[GAM] ordered Hf0.5Zr0.5Fe2 [F-43m], uniaxial strain ε = +1% along [001]: net moment = 1.21 μB/atom
[HISS] B2GeNp [R-3m]: net moment = 0.93 μB/atom
[r²SCAN] Fe2O9RuSr3 [P-3m1], under biaxial strain of -0.5% in the (11-20) plane: net moment = 0.75 μB/atom
[HSE] C5Cr4Ti [R-3m]: net moment = 0.77 μB/atom
[GGA-PBEsol] IrNiCoCu [P3m1]: net moment = 0.69 μB/atom
[r²SCAN] C26H12Br4FeO2S12 [C2/c]: net moment = 0.09 μB/atom
[DFT-LDA] CoCu2GaSe4 [Fmm2], FM configuration: net moment = 0.24 μB/atom
[GGA-PBEsol] Fe2CoPt3 [Cmmm], at 10 GPa: net moment = 1.43 μB/atom
[WC+U] CrFrS2 [R-3m], FM configuration: net moment = 0.75 μB/atom
[BEEF-vdW] Mn2Co2Ni3 [Cmmm] (remark: not the ground state): net moment = 1.65 μB/atom
[GGA-PBEsol] FeCoPd6 [P4/mmm], at 5 GPa: net moment = 0.89 μB/atom
[GGA-PBEsol] MnTiCl6 [R-3]: net moment = 0.62 μB/atom